Computed values

- Na3LiFe4O8 (P1): HSE06 calculated energy gap 4.59 eV